Simulation summary

At the r2SCAN+rVV10 level, the reaction Si-H + HCl → Si-Cl + H2 of one molecule with one Si-H bond in hydrogenated amorphous silicon (a-Si:H) containing 10% hydrogen (H12Si108 supercell) (at one 1.5 Å bond picked as typical, with the attacked Si bonded to H at 1.50, Si at 2.33, Si at 2.35 and Si at 2.48 Å, and the leaving H to 1 Si, in the product) (remark: a learned potential made the glass) shows a d(Si–Cl) between the attacked atom and the Cl from the molecule of 2.10 Å.